hexagonal CCdCsFO3 (P-6m2, no. 187) by r²SCAN => ρ_calc 4.868 g cm⁻³, avg. NN distance rNN 1.845 Å, unit cell dimension a 5.147 Å, unit-cell edge length c 4.823 Å, avg. NN distance at the Cs site (9 neighbors) 2.951 Å
tetragonal AgAuGa2La (P4/nmm, no. 129) by r²SCAN => ρ_calc 9.206 g cm⁻³, avg. NN distance rNN 2.742 Å, avg. NN distance at the Ag site (5 neighbors) 2.603 Å
cubic B12Lu (Fm-3m, no. 225) by r²SCAN => ρ_calc 4.909 g cm⁻³, avg. NN distance rNN 1.784 Å, unit cell dimension a 7.442 Å, avg. NN distance at the Lu site (24 neighbors) 2.766 Å; vs experiment: density 4.87 g/cm³ (cubic), a = 7.461 Å (UB12 type, 78 K)
monoclinic Ca2O7Ta2 (P21, no. 4) by r²SCAN => ρ_calc 6.548 g cm⁻³, avg. NN distance rNN 1.988 Å, unit cell dimension a 7.678 Å, lattice constant b 5.482 Å, unit-cell edge length c 13.49 Å, conventional unit cell angle β 98.25 deg
tetragonal BaCaMnO4 (I4mm, no. 107) by HSE => ρ_calc 5.324 g cm⁻³, avg. NN distance rNN 2.072 Å, unit cell dimension a 3.796 Å, unit-cell edge length c 12.83 Å, avg. NN distance at the Ca site (9 neighbors) 2.604 Å
SbRhF6 (R-3) by HSE => ρ_calc 4.324 g cm⁻³, avg. NN distance rNN 2.006 Å, unit cell dimension a 5.595 Å, unit-cell edge length c 14.39 Å, avg. NN distance at the Sb site (6 neighbors) 2.172 Å
triclinic C4I4S3 (P-1, no. 2) by rVV10 => ρ_calc 3.746 g cm⁻³, avg. NN distance rNN 1.823 Å, unit cell dimension a 7.897 Å, lattice constant b 8.584 Å, unit-cell edge length c 9.434 Å, mean first-shell distance at the I site 2.317 Å
TiCo5Ni4 (P4/mmm) by GGA-PBEsol => ρ_calc 8.781 g cm⁻³, avg. NN distance rNN 2.414 Å, unit cell dimension a 2.917 Å, unit-cell edge length c 12.83 Å, avg. NN distance at the Ni site (14 neighbors) 2.576 Å
Ca2Ag4Zn3Ga (P-4m2) by r²SCAN => ρ_calc 6.384 g cm⁻³, avg. NN distance rNN 2.717 Å, unit cell dimension a 4.174 Å, unit-cell edge length c 11.61 Å, mean first-shell distance at the Ag site 2.635 Å
cubic As3NSc4 (Pm-3m, no. 221) by r²SCAN => ρ_calc 4.691 g cm⁻³, avg. NN distance rNN 2.646 Å, unit cell dimension a 5.292 Å, avg. NN distance at the Sc site (6 neighbors) 2.646 Å
trigonal Mg4S3Te3Zn2 (P3m1, no. 156) by GGA-PBEsol => ρ_calc 3.753 g cm⁻³, avg. NN distance rNN 2.469 Å, unit cell dimension a 4.194 Å, unit-cell edge length c 20.54 Å, avg. NN distance at the Mg site (4 neighbors) 2.593 Å
triclinic C8H6F4 (P-1, no. 2) by r²SCAN+D3(BJ) => ρ_calc 1.784 g cm⁻³, avg. NN distance rNN 1.214 Å, unit cell dimension a 4.168 Å, lattice constant b 6.017 Å, unit-cell edge length c 7.134 Å, mean first-shell distance at the F site 1.381 Å
tetragonal Cu3Pd4Sn (I4/mmm, no. 139) by r²SCAN => ρ_calc 10.66 g cm⁻³, avg. NN distance rNN 2.619 Å, unit cell dimension a 4.421 Å, unit-cell edge length c 11.71 Å, avg. NN distance at the Sn site (14 neighbors) 2.849 Å
MnRh2Se4 (C2/m) by r²SCAN => ρ_calc 6.874 g cm⁻³, avg. NN distance rNN 2.528 Å, unit cell dimension a 13.08 Å, lattice constant b 3.754 Å, unit-cell edge length c 6.538 Å, conventional unit cell angle β 119.8 deg
trigonal HfS6TiV (P312, no. 149) by r²SCAN+D3(BJ) => ρ_calc 4.420 g cm⁻³, avg. NN distance rNN 2.412 Å, unit cell dimension a 5.960 Å, unit-cell edge length c 5.735 Å, avg. NN distance at the Ti site (6 neighbors) 2.423 Å
orthorhombic ClGeH3 (Cmc21, no. 36) by HSE06+D3 => ρ_calc 2.171 g cm⁻³, avg. NN distance rNN 1.651 Å, unit cell dimension a 7.239 Å, lattice constant b 5.597 Å, unit-cell edge length c 8.389 Å, avg. NN distance at the Ge site (3 neighbors) 1.515 Å